First-principles data

Compound & Symmetry & Functional & Theoretical band gap [eV] \\
\hline
Ba8 Hf1 O24 Ti7 & I4mm & HSE06 & 3.34 \\